DFT results

| compound | functional | Cl-Si bond length in the transition state (breaking bond) [Å] | imaginary frequency of the transition state (magnitude, rigid slab) [cm^-1] | Bader charge on the adsorbate in the transition state (net) [e] | zero-point energy correction to the forward activation energy [eV] |
|---|---|---|---|---|---|
| dissociation of adsorbed SiCl<sub>2</sub>I<sub>2</sub> into adsorbed SiClI<sub>2</sub> and Cl on the Co/Si-terminated CoSi<sub>2</sub>(110) surface | rev-vdW-DF2 | 2.43 | 176 | -0.39 | -0.05 |